Simulation summary

With BEEF-vdW on rev-vdW-DF2 geometries, we obtain for an ordered monolayer of the carboxylic acid C13H10O2 (R-COOH → RCOO* + H*, R = biphenyl-4-yl, H* on a surface anion) on ZrO2(-111) (monoclinic, clean surface) (2.25 molecules per nm², 1 per cell) (remark: this kind of calculation missed its lab check; such changes were mostly too negative) a change in work function on coating (the step in the vacuum level, with no band bending) of -1.04 eV. With rev-vdW-DF2, we obtain for an ordered monolayer of the thiol C7H8S (R-SH → RS* + ½ H2, R = benzyl) on bare NiAl(110) surface (3.46 molecules per nm², 2 per cell) (remark: this kind of calculation missed its lab check; such changes were mostly too negative) a change in work function on coating of -1.01 eV. Calculations on an ordered monolayer of the phosphonic acid C18H39O3P (R-PO(OH)2 → RPO3H* + H*, R = octadecyl, H* on a surface anion) on bare RuO2(110) surface (2.55 molecules per nm², 1 per cell) with r2SCAN+rVV10 on rev-vdW-DF2 geometries (remark: this kind of calculation missed its lab check; r2SCAN+rVV10's magnetism here may be an artefact; such changes were mostly too negative; without spin, though the layer may be magnetic) yield a change in work function on coating of -0.62 eV. Calculations on an ordered monolayer of the thiol C6HF5S (R-SH → RS* + H*, R = pentafluorophenyl, H* on a surface anion) on clean TiO2 anatase (101) (2.07 molecules per nm², 2 per cell) with rev-vdW-DF2 (remark: this kind of calculation missed its lab check; such changes were mostly too negative) yield a change in work function on coating (the step in the vacuum level, with no band bending) of 0.39 eV. With optB88-vdW on rev-vdW-DF2 geometries, we obtain for an ordered monolayer of the phosphonic acid C7H9O3P (R-PO(OH)2 → RPO3H* + ½ H2, R = benzyl) on bare (0001)-oriented ruthenium surface (4.54 molecules per nm², 2 per cell) (remark: this kind of calculation missed its lab check; such changes were mostly too negative; noisy by about 0.05 eV) a change in work function on coating of -2.41 eV. With BEEF-vdW on rev-vdW-DF2 geometries, we obtain for an ordered monolayer of the carboxylic acid C9H18O2 (R-COOH → RCOO* + H*, R = octyl, H* on a surface anion) on bare SnO2(110) in the rutile structure (3.11 molecules per nm², 2 per cell) (remark: this kind of calculation missed its lab check; sensitive to the slab's thickness; such changes were mostly too negative) a change in work function on coating (the step in the vacuum level, with no band bending) of -1.70 eV. Calculations on an ordered monolayer of the thiol C18H38S (R-SH → RS* + ½ H2, R = octadecyl) on bare Cu(110) (3.72 molecules per nm², 1 per cell) with BEEF-vdW on rev-vdW-DF2 geometries (remark: this kind of calculation missed its lab check; without the metal adatoms that real thiolates bind; such changes were mostly too negative; a thicker slab binds a little more weakly) yield a change in work function on coating of -0.52 eV. Calculations on an ordered monolayer of the thiol C12H23F3S (R-SH → RS* + ½ H2, R = 12,12,12-trifluorododecyl) on bare Ni(111) (3.21 molecules per nm², 1 per cell) with BEEF-vdW on rev-vdW-DF2 geometries (remark: this kind of calculation missed its lab check; such changes were mostly too negative) yield a change in work function on coating of -0.86 eV. With optB88-vdW on rev-vdW-DF2 geometries, we obtain for an ordered monolayer of the alkyne C12H5F17 (Si-H* + R-C≡CH → Si-CH=CHR*, R = 1H,1H,2H,2H-perfluorodecyl) on Si(110), with one H on each top Si atom (2.39 molecules per nm², 1 per cell) (remark: this kind of calculation missed its lab check; such changes were mostly too negative) a change in work function on coating (the step in the vacuum level, with no band bending) of 0.55 eV. Calculations on an ordered monolayer of the sulfonic acid C10H5F17O3S (R-SO3H → RSO3* + H*, R = 1H,1H,2H,2H-perfluorodecyl, H* on a surface anion) on bare (1-102) surface of α-Al2O3 (2.05 molecules per nm², 1 per cell) with rev-vdW-DF2 (remark: this kind of calculation missed its lab check; such changes were mostly too negative) yield a change in work function on coating (the step in the vacuum level, with no band bending) of 0.07 eV. With r2SCAN+rVV10 on rev-vdW-DF2 geometries, we obtain for an ordered monolayer of the phosphonic acid C18H39O3P (R-PO(OH)2 → RPO3H* + ½ H2, R = octadecyl) on bare (111)-oriented palladium surface (5.09 molecules per nm², 1 per cell) (remark: this kind of calculation missed its lab check; r2SCAN+rVV10's magnetism here may be an artefact; such changes were mostly too negative) a change in work function on coating of -1.53 eV.